First-principles data

Ba3Ga5 in Cmcm / r2SCAN / free-carrier plasma energy without interband screening 2.58 eV / minimum principal-axis bare plasma energy ħω_p,min 1.94 eV / lowest plasmon energy 10.54 eV / solar energy absorption of an opaque layer 51 % / visible light transmittance of a 10 nm film 26 % / width of the hyperbolic frequency range 0.00 eV
MgIn2As2 in #194 / r2SCAN / free-carrier plasma energy without interband screening 1.85 eV / minimum principal-axis bare plasma energy ħω_p,min 1.54 eV / lowest plasmon energy 0.58 eV / interband threshold energy E_ib 1.14 eV / width of the transparency window above the plasmon 0.56 eV / solar energy absorption of an opaque layer 60 %
Ba2Mg6ZnAl in #166 / r2SCAN / free-carrier plasma energy without interband screening 2.44 eV / minimum principal-axis bare plasma energy ħω_p,min 1.95 eV / lowest plasmon energy 9.50 eV / −ε′/ε″ (633 nm) 0.47 / solar energy absorption of an opaque layer 35 % / visible light transmittance of a 10 nm film 23 %
Zr4Ni3As8 in #115 / r2SCAN / free-carrier plasma energy without interband screening 4.01 eV / minimum principal-axis bare plasma energy ħω_p,min 1.95 eV / lowest plasmon energy 18.99 eV / −ε′/ε″ (633 nm) 0.16 / solar energy absorption of an opaque layer 39 % / visible light transmittance of a 10 nm film 22 %
T′-La2PdO4 in I4/mmm / r2SCAN / free-carrier plasma energy without interband screening 2.07 eV / minimum principal-axis bare plasma energy ħω_p,min 0.08 eV / lowest plasmon energy 0.95 eV / interband threshold energy E_ib 1.25 eV / width of the transparency window above the plasmon 0.30 eV / solar energy absorption of an opaque layer 81 %
SrIrO3 in #167 / r2SCAN / free-carrier plasma energy without interband screening 2.26 eV / minimum principal-axis bare plasma energy ħω_p,min 2.13 eV / lowest plasmon energy 1.10 eV / width of the transparency window above the plasmon 0.00 eV / solar energy absorption of an opaque layer 66 % / visible light transmittance of a 10 nm film 48 %
Sr3Si5 in #189 / r2SCAN / free-carrier plasma energy without interband screening 2.48 eV / minimum principal-axis bare plasma energy ħω_p,min 2.39 eV / lowest plasmon energy 13.53 eV / solar energy absorption of an opaque layer 58 % / visible light transmittance of a 10 nm film 28 % / width of the hyperbolic frequency range 0.00 eV
ZrPd5Pt2 in #55 / r2SCAN / free-carrier plasma energy without interband screening 3.54 eV / minimum principal-axis bare plasma energy ħω_p,min 2.91 eV / lowest plasmon energy 21.47 eV / −ε′/ε″ (633 nm) 0.37 / solar energy absorption of an opaque layer 34 % / visible light transmittance of a 10 nm film 17 %